DFT results

According to r2SCAN meta-GGA, Sn2GeSi3N8 in Pm has an energy of mixing from Sn3Si3N8 and Ge3Si3N8 in the Pm structure of 20.72 meV/atom.